First-principles data

| Formula | System | Functional | Remark | Result |
|---|---|---|---|---|
| amorphous Al₂O₃ surface carrying 7.2 × 10¹⁴ OH/cm² | band of the bend of OH bonded to two Al (the highest in wavenumber of 4 such; one mode per cell) at the reacting site after the step O-H* + HfCl4 → O-HfCl3* + HCl, 1.1 nm² cell | PBEsol | not checked against measurements; one small patch, and a learned potential made the glass; other bonds also changed, which the equation doesn't show; the product may have lower forms | infrared intensity (per cell, field normal to the surface) 4.1 km/mol |
| HBr on (2×2)-reconstructed InP(100) with one H per surface P dimer | coverage 0.72 per nm², reacted: split into Br (on In) and H (on P), 1 Br-H bond opened | HSE06-D3//r²SCAN+rVV10 | not checked against measurements; other products may be lower | reactive adsorption energy from the gas (negative if exothermic) -1.32 eV |
| Ta adatom on freestanding 1H-MoS₂ (monolayer) with a triple S-column vacancy around one ring | - | HSE06+rVV10 on r²SCAN+rVV10 geometries | the same calculation in r2SCAN+rVV10 missed its lab check; at its deepest site the atom has taken the place of one Mo, which it pushed off | binding energy (at its deepest site, against the free atom, positive if bound) 8.25 eV; energy relative to an adatom on the pristine sheet (at its deepest site) -5.33 eV |
| Te-I | K interstitial defect, with the pure elements as reservoirs | r²SCAN+rVV10 with HSE06 band edges | an unsure finite-size correction; a lower state may be missing; not converged with the cell's size; not checked against measurements | formation energy with Fermi level in mid gap -0.27 eV; most stable charge with Fermi level in mid gap 1 e |